Calculated properties

When MoO2I2 adsorbed on Mo(110) with a precoverage of 10.7 CO nm⁻² (slab cell with a surface area of 1.12 nm²) is calculated with rev-vdW-DF2 (remark: this method missed its lab check on clean surfaces; the layer rearranges into a higher form than its reference, and a lower one may exist), the adsorption energy (negative if bound) is -1.81 eV.
We ran PBEsol on HSE06 geometries on the (Al_{Hf} + Li_{i}) complex in monoclinic HfO2 (charge +1, spin 1/2, about C1 symmetry, nucleus: O with 3 Hf at 2.05 to 2.12 Å, 4.93 Å from the atom with the most spin) and found that its isotropic ¹⁷O hyperfine coupling a is -1.96 MHz, its axial ¹⁷O hyperfine coupling b (A∥ = a + 2b) is -3.47 MHz and its net spin on the atom (in its Voronoi cell) is 0.021 electrons.
We ran r2SCAN with semicore states on an O atom (bonded to 3 In and 1 Ga at 2.17 to 2.30 Å) in In-Ga-O in the amorphous phase (In:Ga at. ratio 3:1) (no defects, quench #7) (remark: such values missed their lab check; a learned potential made the glass) and found that its quadrupole coupling C_Q of ¹⁷O is 4.10 MHz.
We ran r²SCAN on the V_Ta–Br complex in TaN (space group P-6m2, no. 187) (remark: not checked against measurements; the small cell strains the interstitial, raising its energy) and found that its log10 of the vacancies per host atom needed to trap half of the Br (100 °C) is -98.9, its log10 of the vacancies per host atom needed to trap half of the Br (400 °C) is -55.0 and its log10 of the vacancies per host atom needed to trap half of the Br (800 °C) is -34.7.
When the reaction NH3* → NH2* + H* on Si-terminated Mo5Si3(110) is calculated with rev-vdW-DF2 (remark: not checked against measurements), the reaction energy (each species adsorbed separately) is -0.86 eV.
We ran r²SCAN on Ge (Fd-3m) with S on 0.781% of the Ge sites (3.4×10²⁰ cm⁻³) (periodic array of neutral dopants, at the undoped r2SCAN lattice, no spin-orbit coupling, conduction band edge taken at L) (remark: not checked against measurements; its carriers are neither clearly free nor bound) and found that its energy of the conduction valley at Γ relative to the band edge (undoped host) is -0.062 eV, its change on doping in the energy of the conduction valley at Γ relative to the band edge is -0.026 eV, its energy of the conduction valley at 0.81 of the way from Γ to X relative to the band edge (undoped host) is 0.346 eV and its change on doping in the energy of the conduction valley at 0.81 of the way from Γ to X relative to the band edge is 0.126 eV.
We ran PBEsol on HSE06 geometries on the (Ti_{Al} + Zr_{Al}) complex in AlN (charge -1, spin 1/2, about Cs symmetry, nucleus: Al with 4 N at 1.87 to 1.88 Å, 2.83 Å from the atom with the most spin, mean of 2 alike) (remark: the ground state is unsure; the isotropic part lacks core polarization) and found that its isotropic ²⁷Al hyperfine coupling a is 12.8 MHz and its axial ²⁷Al hyperfine coupling b (A∥ = a + 2b) is 1.32 MHz.
We ran optB88-vdW on rev-vdW-DF2 geometries on an ordered monolayer of the phosphonic acid C10H6F17O3P (R-PO(OH)2 → RPO3H* + H*, R = 1H,1H,2H,2H-perfluorodecyl, H* on a surface anion) on ZrO2(001) (monoclinic, clean surface) (remark: not checked against measurements; the surface may rebuild to a lower form; a small difference, which magnifies errors; at one density or more, protons moved, so the layer isn't quite the equation's product; at one density or more, includes a rearrangement of the surface; at one density or more, the reference surface relaxed to a lower form) and found that its reaction energy per added molecule (on going from 1.86 to 2.48 per nm², negative if favourable) is -3.7 eV.
We ran r²SCAN on an O atom (bonded to 4 In; 3.65 Å from the defect) at an O vacancy holding one H (charge +1; as H on metal; the missing O was bonded to 1 In and 2 Zn; nearest metals Zn at 1.9 Å, In at 1.9 Å, Zn at 2.4 Å, In at 3.4 Å and In at 3.5 Å) in In-Zn-O in the amorphous phase (In:Zn at. ratio 2:1) (remark: such values missed their lab check; a learned potential made the glass) and found that its quadrupole coupling C_Q of ¹⁷O is 2.19 MHz and its field-gradient asymmetry η is 0.52.
When an ordered monolayer of the thiol C10H5F17S (R-SH → RS* + ½ H2, R = 1H,1H,2H,2H-perfluorodecyl) on bare NiAl(110) is calculated with r2SCAN+rVV10 on rev-vdW-DF2 geometries (remark: this kind of calculation missed its lab check), the packing density with the lowest energy per molecule (out of 2.47, 2.89 and 3.46) is 3.46 molecules/nm².
When the reaction Sn(C2H5)4* → Sn vacancy + Sn(C2H5)4(g) at a top Sn atom (originally bonded to 5 O and 1 F) on rutile SnO2(110) fluorinated to a coverage of 9.3 F atoms/nm² (1.29 nm² slab cell) is calculated with r2SCAN+rVV10 (remark: not checked against measurements; a state may be metastable; sensitive to the slab's thickness), the desorption energy of the etch product is 1.13 eV.
We ran PBEsol ΔSCF on r2SCAN+rVV10 geometries on a C atom (in C5H2F6O2; bonded to 3 F and C; one of 2 alike) of reacted hexafluoroacetylacetone (enol) (turned into C6H5F6O2 (with CH3 from the slab, on Si)) on α-cristobalite SiO2(101) with 2.4 OSiMe3 and 2.4 OH per nm² (coverage 0.61 per nm²) (remark: not checked against measurements; one of several forms of this termination; other products may be lower) and found that its core-level C 1s binding-energy shift (relative to C bonded to 3 F and C in gaseous Hhfac, a mean over 2 such atoms) is -1.72 eV.
When the etch step *Pd + *Cl → PdCl(g) (the Pd is an adatom, and takes Cl from the terrace) on Pd(111) with 1.0 Cl per nm² on its terrace (1.05 nm² cell) is calculated with r2SCAN+rVV10 (remark: not checked against measurements; r2SCAN+rVV10's magnetism here may be an artefact; the open-shell product is less sure; the saddle may be that of another motion), the overall barrier (largest rise from any state to a later one, desorption included) is 3.39 eV.
We ran LC-ωPBE-D3(BJ)/SMD//B3LYP-D4 on breaking of the Hf–O bond of cluster Hf(OH)3–OTi(OH)3 (model of doped or mixed HfO2) by H2O2 in water without cleaving the O–O bond of H2O2 (3 additional explicit water molecules, 1 M etchant, pathway in which the metal first binds the incoming group) (remark: this method missed its lab check; includes the metal's uptake of water; the metal may hold too few waters; forms with a further bridge, which can be much lower, were left out) and found that its Gibbs energy of the first transition state relative to the separated reactants (Hf-O forms, 25 °C) is -16.5 kJ/mol, its Gibbs energy of the first intermediate relative to the separated reactants (with the bond whole and a new group other than water on the metal, 25 °C) is -41.1 kJ/mol, its Gibbs energy of the second transition state relative to the separated reactants (H transfer, 25 °C) is -39.2 kJ/mol, its Gibbs energy of the second intermediate relative to the separated reactants (with the bond whole and a new group other than water on the metal, 25 °C) is -53.8 kJ/mol and its Gibbs energy of the third transition state relative to the separated reactants (2 H transfers, 25 °C) is -15.1 kJ/mol.
When gaseous SnMe (name: methyltin) is calculated with G0W0@ωB97X-D3(BJ)//ωB97X-D3(BJ) (remark: not checked against measurements), the binding energy of occupied level 7 (counted from the highest, with levels of like energy grouped) is 22.0 eV.
When an interface-adjacent O vacancy for o-HfO2(100) on a-SiO2 (depth 0.7 Å in o-HfO2 (from interface 1), 2-fold Hf-coordinated site) is calculated with HSE06 (remark: one site in one model), the net spin moment (charge state +1) is 1 μB, the shortest distance across the vacancy, Hf-Hf (charge state +1) is 3.61 Å and the largest Hirshfeld spin of one atom, on Hf (charge state +1) is 0.38 μB.
When antipolar Pbca-ZrO2 with 3.12% of the host cations replaced by silicon and 3.12% by cerium (zero stress, one Zr30SiCeO64 special quasirandom structure (SQS)) is calculated with r2SCAN+rVV10, the effective coordination number of Si is 4.7, the mean bond length of Si is 1.767 Å, the effective coordination number of Zr is 6.8, the mean bond length of Zr is 2.148 Å, the effective coordination number of Ce is 6.7 and the mean bond length of Ce is 2.257 Å.
We ran transition-state theory on rev-vdW-DF2//r2SCAN+rVV10 on the etch step (*N)2(*NH)SiF + HF(g) → (*N)2SiF2···*NH2 (HF adding across the Si-N back bond (to *NH); biaxially strained by -2%) on β-Si3N4(0001) (NH2: 6.0 nm⁻², NH: 6.0 nm⁻²) (A_cell = 1.44 nm²) (remark: r2SCAN+rVV10 missed its lab check on barriers; a lower path may exist) and found that its log10 of the rate constant of crossing the barrier in s⁻¹ (from the adsorbed state, 25 °C) is -13.1, its log10 of the rate constant of crossing the barrier in s⁻¹ (from the adsorbed state, 250 °C) is -2.0 and its log10 of the rate constant of crossing the barrier in s⁻¹ (from the adsorbed state, 600 °C) is 3.8.
When an O atom (bonded to 4 Zn at 1.94 to 2.06 Å) (the higher in coupling of 2 such) in amorphous Ga-Zn oxide (Ga:Zn = 1:5) (defect-free, quenched sample 4) is calculated with r2SCAN with semicore states (remark: such values missed their lab check; a learned potential made the glass), the quadrupole coupling C_Q of ¹⁷O is 3.09 MHz.
When the reaction Al(C2H5)2(Cp)* → Al(C2H5)(Cp)* + C2H5* on Al/Ru-terminated RuAl(110) is calculated with r2SCAN+rVV10//rev-vdW-DF2 (remark: this method puts whole depositions too far uphill; an adsorbate's ring lies on the surface, and has nearly left its metal; the slab's lower magnetic state isn't used), the reaction energy (each species adsorbed separately) is -0.30 eV.
When the aqueous cleavage of the Ge-Ge bond of Ge(GeH3)(OH)2-GeH3 (a cluster model of germanium) by water (2 further explicit waters, in pure water, direct path with no adduct) is calculated with PBE0-D3(BJ)/SMD//B3LYP-D4 (remark: this method missed its lab check; the change with temperature is unreliable; ωB97M-V's barriers for Ge and SiGe are far above those from measured etch rates), the log10 of the Eyring rate per bond in s⁻¹ (80 °C, in pure water) is -9.6 and the log10 of the Eyring rate per bond in s⁻¹ (160 °C, in pure water) is -7.2.
When an In atom (bonded to 6 O; 3.93 Å from the defect) at an O vacancy holding one H (charge -1; as H on metal; the missing O was bonded to 2 Ga and 1 Zn; nearest metals Ga at 1.5 Å, Ga at 1.5 Å, Zn at 2.1 Å, Zn at 3.5 Å and Zn at 3.6 Å) in amorphous In-Ga-Zn oxide (In:Ga:Zn = 1:4:1) is calculated with r²SCAN (remark: such values missed their lab check, which had only other elements; a learned potential made the glass; metals trap two of the electrons, and in HSE06 such forms are almost never as stable as charge +1; the sign means little, as η is near 1), the quadrupole coupling C_Q of ¹¹⁵In is -191 MHz and the field-gradient asymmetry η is 0.99.
When Sb on Cd's site in zinc-blende CdTe (space group F-43m) (net spin 1 μB at charge +2 and 0 μB at charge +1) is calculated with HSE06, the mass-weighted displacement ΔQ between the charge states (+2/+1) is 3.04 amu^½ Å and the largest displacement of an atom between the charge states (+2/+1) is 0.09 Å.
When an O atom (bonded to 1 In and 2 Ga; 2.64 Å from the defect) at interstitial H (charge -1; as H on metal; nearest metals In at 1.7 Å, Ga at 2.3 Å, Ga at 2.7 Å, Ga at 2.9 Å and Ga at 3.0 Å) in amorphous In-Ga oxide (In:Ga = 1:5) is calculated with r²SCAN (remark: not checked against measurements; a learned potential made the glass; usually not the lowest form at this charge; includes a lasting rearrangement of the glass; without the cell's charged background, about 0.2 eV higher per unit of positive charge; with the core hole its sign may differ), the initial-state O 1s binding-energy shift (relative to its element's mean in the defect-free film) is -0.02 eV and the initial-state O 1s binding-energy shift (relative to the same atom without the defect) is 0.02 eV.